Calculated properties

At the SevenNet-l3i5 (machine-learned potential) level, a neutral S vacancy (site 3 of 3) in Y8S7 [I4/mmm] (30-atom cell, S-rich) shows a formation energy of 4.2 eV. According to vdW-DF-C09, a neutral O interstitial in Sr4HfCoO8 [Cmmm] (28-atom cell, from the pure elements) (remark: doubtful: it includes the strain energy of another functional's geometry) has a formation energy of -0.1 eV. At the DFT-PBEsol level, V_La× (17-fold site) in Mg-La-Rh-Ag compound Mg4La2RhAg [Amm2] (32-atom cell, from the pure elements) shows a formation energy of 2.6 eV. According to DFT-PBEsol, V_H× (4-fold site) in FrNaH2 (francium sodium hydride) [P4/nmm] (32-atom cell, from the pure elements) has a formation energy of 0.9 eV. According to PET-OMat-S (machine-learned potential), a neutral Cu-on-Au antisite (11-fold site) in MnAu5Cu [P4/mmm] (28-atom cell, from the pure elements) has a formation energy of 0.3 eV. According to PET-OMat-S (machine-learned potential), neutral antisite vanadium on the ruthenium sublattice in V-Ru-Pd compound V6RuPd [Pm-3] (32-atom cell, from the pure elements) has a formation energy of 0.8 eV. According to r²SCAN+SOC, Ca_Pd× (site 2 of 2) in Ca-Y-Pd compound CaYPd6 [P-6m2] (24-atom cell, from the pure elements) has a formation energy of -0.1 eV. According to DFT (r2SCAN), V_Ti× in Ti-Ru-Ga compound Ti2Ru3Ga [P4/mmm] (24-atom cell, from the pure elements) has a formation energy of 5.3 eV.